PBEsol+DMFT run on MnIrPtGa (No. 119), point defect Co_Ir, site fraction 1/8 finished: largest lasting magnetic moment of any d shell in the paramagnetic regime = 3.613 μ_B, largest instantaneous d-shell magnetic moment = 3.769 μ_B